DFT results

Task: estimate the ωB97M-V//ωB97X-D3(BJ) result for gaseous MoO2Cl2(AsH3) (name: (arsine)dichlorodioxomolybdenum).
Answer: Mo 4d share of the extra electron's orbital in the fragmented anion 60 %, Cl 3p share of the extra electron's orbital in the fragmented anion 17 %, O 2p share of the extra electron's orbital in the fragmented anion 17 %, share of the extra electron's orbital in the fragmented anion that lies outside the free atoms' occupied shells 6 % and root-mean-square radius of the extra electron's orbital in the fragmented anion 1.6 Å

Q: What does ωB97M-V//ωB97X-D3(BJ) give for gaseous Mo(SiMe3)F5 (name: pentafluoro(trimethylsilyl)molybdenum) (remark: spin-contaminated; lacks the spin-orbit correction)?
A: The Mo 4d share of the extra electron's orbital in the fragmented anion is 74 %, the Mo 5s share of the extra electron's orbital in the fragmented anion is 18 %, the F 2p share of the extra electron's orbital in the fragmented anion is 6 % and the root-mean-square radius of the extra electron's orbital in the fragmented anion is 1.4 Å.